DFT results

NbWMn4 (F-43m), neutral N interstitial, 24-atom cell, from the pure elements
functional: r2SCAN
defect formation energy: -0.11 eV